DFT results

Q: What does DFT-r2SCAN give for an In atom (neighbours O at 2.12, 2.12, 2.16, 2.16, 2.18 and 2.57 Å; nearest metal Ga at 2.86 Å; 4.51 Å from the defect) at an O vacancy (charge +1; the missing O was bonded to 1 In, 1 Ga and 2 Zn; nearest metals Ga at 1.9 Å, Zn at 2.0 Å, Zn at 2.3 Å, In at 2.5 Å and Zn at 3.0 Å) in a-InGaZnO4 model prepared by cooling at 3 K/ps (remark: not checked against measurements; a learned potential made the glass; this method's Ga and In couplings were 30 to 70% too small in two measured radicals; the isotropic part lacks core polarization; this form is never the stable one in HSE06)?
A: The Fermi contact term for ¹¹⁵In is 90.4 MHz, the ¹¹⁵In HFCC (smallest-magnitude principal component) is 88.9 MHz, the ¹¹⁵In A-tensor principal value (middle by absolute value) is 89.2 MHz and the principal hyperfine parameter Aii of ¹¹⁵In (largest in magnitude) is 93.2 MHz.